Calculated properties

formula, symmetry, case, theory, remark, result
"OH/H-terminated Si(100)-(2×1) (one of each per dimer, all OH on the same side of the dimer row)", -, "surface O atom (bonded to H and Si, and to Si of the adsorbate; donating an H bond to O; level with the adsorbate-free surface's top heavy atom) beside intact adsorbed SiCl2, surface concentration Γ = 0.85 nm⁻²", r2SCAN on r2SCAN+rVV10 geometries, "the surface is metastable, as it has a lower form; at best metastable, as a reacted form is lower", ground-state Bader charge of O -1.58 e; q_Bader(O) with the core hole (hole charge included) -0.99 e
ZnO, "P6₃mc, No. 186", "wurtzite, (0001)[11̄00] shear under constant 2 GPa hydrostatic tension, other stress components relaxed, stress and strain relative to the hydrostatic state", DFT-r2SCAN, -, Zn-O bond length (most elongated bond of this type) under a shear strain of 0% 1.991 Å; Zn-O bond length (most elongated bond of this type) under a shear strain of 1.4% 1.991 Å; Zn-O bond length (most elongated bond of this type) under a shear strain of 3.5% 1.991 Å; Zn-O bond length (most elongated bond of this type) under a shear strain of 7% 1.992 Å; Zn-O bond length (most elongated bond of this type) under a shear strain of 10.5% 1.994 Å; Zn-O bond length (most elongated bond of this type) under a shear strain of 14% 1.997 Å
beta-Ga₂O₃, -, "Sb_Ga, 6-coordinate Ga site, mean Ga–O bond length 2.00 Å, spin-only moments 0 μB (charge +2) and 1 μB (charge +1)", DD-r2SCAN, one charge is never the lowest (negative U); the host also self-traps holes; such values missed their lab check, "photon energy of vertical emission on hole capture at charge +1, if radiative 3.01 eV"
hydroxylated α-cristobalite SiO₂(101) with 4.9 single silanols per nm², -, "reaction O-SiH2(NHtBu)* + OH → O-SiH(NHtBu)(OH)* + H (ligand's substitution by a radical; following O-H* + SiH2(NHtBu)2 → O-SiH2(NHtBu)* + tBuNH2; the grafted Si is bonded to one O of the surface), in-plane supercell area 1.63 nm²", r2SCAN+rVV10, not checked against measurements; other bonds change too, energy of the separated products relative to the separated reactants 0.04 eV
interstitial H near the interface of HfO2/SiO2 on Si(001), -, "1.3 Å into the amorphous HfO2 from interface 3, the second interface of SiO2 with HfO2, bonded to 1 O at charge +1, bonded to 2 Hf at charge -1", DFT-HSE06, one site in one model; includes a wider rearrangement of the stack; not converged with the cell's size; this method missed its lab check, "+1/-1 CTL with respect to the VBM of Si 0.40 eV; separation of the Si conduction-band bottom from the +1/-1 charge-state transition level, E_CBM − ε 0.73 eV; ε(+1/-1) − E_VBM, a-HfO₂ 3.62 eV; (+1/-1) charge transition level below the CBM of amorphous HfO₂ 1.94 eV; ε(+1/-1) − E_VBM, a-SiO₂ 4.26 eV; (+1/-1) charge transition level below the CBM of amorphous SiO₂ 3.22 eV"
GaN, -, "(B_Ga + Mn_Ga) complex, charge +1, spin 3/2, about C1 symmetry, nucleus: Ga with 4 N at 1.93 to 2.01 Å, 3.17 Å from the atom with the most spin", PBEsol on HSE06 geometries, -, nuclear quadrupole coupling constant (NQCC) of gallium-69 21.6 MHz; spin density integrated over the atom's Voronoi cell 0.008 electrons
amorphous InGaZnO4, -, "reaction Ga-O + NH3 → Ga-NH2 + H-O of one molecule with one Ga-O bond, at one 1.84 Å bond picked as typical, with the attacked Ga bonded to 4 O, and the leaving O to 2 Ga and 1 Zn at angles of 115° and 122° to the bond", r2SCAN+rVV10, a learned potential made the glass; other bonds change too; the attacked bond doesn't fully break; includes a lasting rearrangement of the glass, ZPE(TS) − ZPE(free gas) − ZPE(empty glass) 0.03 eV; ZPE correction to ΔE_rxn (relative to the separated gas molecule and glass) 0.14 eV
Al₃Cu₂, "P3̄m1, No. 164", "free-standing 0.74 nm diameter [2-1-10] nanowire, 12-atom Al₇Cu₅ repeat unit, axial transport at 300 K", RPBE on rescaled r2SCAN geometries, not checked against measurements; partly reconstructed from the ideal cut, conductance in the ballistic limit 5.17 G₀; ballistic conductance per unit area 0.908 ×10¹⁵ S/m²; ballistic conductance per unit area normalised by its bulk value 1.49; conductivity relative to bulk at the same constant relaxation time 1.61